GGA-PBEsol gives CeAsSb (space group P4/nmm) a density ρ of 7.621 g/cm^3, a mean nearest-neighbour (NN) spacing of 2.910 Å, an a-axis lattice constant of 4.172 Å, a lattice constant c of 8.431 Å and an avg. NN distance at the Ce site (9 neighbors) of 3.117 Å.

r²SCAN predicts that HfCuGa (space group Pnma) has a density ρ of 10.88 g/cm^3, a mean nearest-neighbour (NN) spacing of 2.541 Å, an a-axis lattice constant of 6.397 Å, a cell parameter along the b axis of 4.120 Å, a lattice constant c of 7.218 Å and an avg. NN distance at the Ga site (9 neighbors) of 2.692 Å.

r²SCAN gives InGaMgS4 (space group R3m) a density ρ of 3.701 g/cm^3, a mean nearest-neighbour (NN) spacing of 2.437 Å, an a-axis lattice constant of 4.014 Å, a lattice constant c of 32.51 Å and a mean radius of the first coordination shell around the sulfur site of 2.475 Å.

GGA-PBEsol gives Li7Cu (space group Fm-3m) a density ρ of 1.387 g/cm^3, a mean nearest-neighbour (NN) spacing of 2.873 Å, an a-axis lattice constant of 8.127 Å and an avg. NN distance at the Li site (12 neighbors) of 2.873 Å.

r²SCAN predicts that V8Re (space group I4/mmm) has a density ρ of 8.176 g/cm^3, a mean nearest-neighbour (NN) spacing of 2.575 Å, an a-axis lattice constant of 8.994 Å, a lattice constant c of 2.981 Å and an avg. NN distance at the Re site (8 neighbors) of 2.594 Å.

GGA-PBEsol gives CoFe2Ni9 (space group P4/mmm) a density ρ of 9.197 g/cm^3, a mean nearest-neighbour (NN) spacing of 2.455 Å, an a-axis lattice constant of 3.476 Å, a lattice constant c of 10.45 Å and an avg. NN distance at the Fe site (12 neighbors) of 2.462 Å.

HSE06+D3 gives helium (space group Fm-3m) (pressure: 4.5 GPa) a density ρ of 0.806 g/cm^3.

r²SCAN gives Mn6FeInO2 (space group Fm-3m) (under biaxial strain of -3.6% in the (001) plane) a density ρ of 6.689 g/cm^3, a mean nearest-neighbour (NN) spacing of 2.167 Å, a minimum first-shell distance around In of 2.794 Å, a d_max from In to its first coordination shell of 2.895 Å and a strain perpendicular to the (001) plane of 3.208 %.

r²SCAN predicts that BaSrMg5Au5 (space group Pmmm) has a density ρ of 7.998 g/cm^3, a mean nearest-neighbour (NN) spacing of 2.887 Å, an a-axis lattice constant of 4.468 Å, a cell parameter along the b axis of 5.994 Å, a lattice constant c of 10.32 Å and a mean radius of the first coordination shell around the gold site of 2.847 Å.

r²SCAN predicts that HfMn2Ga5 (space group I4/mmm) (AFM, alternating (110) planes) has a density ρ of 8.521 g/cm^3 and a mean nearest-neighbour (NN) spacing of 2.630 Å.

r²SCAN predicts that Sc4AgMg2In (space group R-3m) has a density ρ of 4.280 g/cm^3, a mean nearest-neighbour (NN) spacing of 3.003 Å, an a-axis lattice constant of 4.987 Å, a lattice constant c of 24.38 Å and an avg. NN distance at the Mg site (14 neighbors) of 3.255 Å.

r2SCAN+rVV10 predicts that GaIn3P2Sb2 (space group Pm) has a density ρ of 5.293 g/cm^3, a mean nearest-neighbour (NN) spacing of 2.553 Å, an a-axis lattice constant of 7.024 Å, a cell parameter along the b axis of 4.271 Å, a lattice constant c of 7.527 Å and an angle between the a and c axes of the conventional cell of 90.33 degrees.